Ga$_{2}$InAsSb$_{2}$ (Imm2, #44) (uniaxial ε_[001] = +4.5%, ε$_{⊥}$ = 0) was studied in mBJ, where its computed band gap equals 0.00 eV.